Computed values

Calculations on the band of the symmetric Si-H stretch of SiH2 bonded to Cl and Si (one mode per cell) at the reacting site after the step SiH2Cl2(g) → SiH2Cl* + Cl* (at the two atoms of one dimer (bare Si and bare Si)) on otherwise H-covered Si(001)-2×1 (2.4 nm² cell) with DFT-PBEsol (remark: the product may have lower forms) yield a harmonic frequency of 2130 1/cm.
Calculations on the band of the antisymmetric deformation of SiH3 bonded to O (2 modes per cell) at the reacting site before the step O-SiH3* + H2O → O-SiH2(OH)* + H2 (earlier: SiH3(NiPr2) binds at O-H and loses NiPr2 as HNiPr2) on SiO2(101) (α-cristobalite, 4.9 single silanols/nm²) (1.6 nm² supercell) with DFT-PBEsol (remark: such values missed their lab check in r2SCAN+rVV10) yield an ω_harm (intensity-weighted mean) of 911 1/cm.